Computed values

crystal & symmetry & case & theory & remark & result \\
\hline
K$_2$Na$_2$SSe & P4mm & neutral K interstitial, 24-atom cell, from the pure elements & GGA-PBEsol & - & formation energy 1.86 eV \\
Rb2SnTe5 & Fmmm & Sb substituting for Te (6-fold site), 1 in 20 & r²SCAN+D3(BJ)-ATM & - & net spin moment of the cell 1 μB; largest spin moment on one atom 0.326 μB \\
SrRh$_2$SiAs & I4mm & neutral interstitial H, 25-atom cell, from the pure elements & GGA-PBEsol & - & formation energy 0.33 eV \\
BaAuGe & P6$_3$/mmc & In-for-Au substitution, 1 in 8 & BLYP & doubtful: it includes the strain energy of another functional's geometry & substitution energy 0.23 eV \\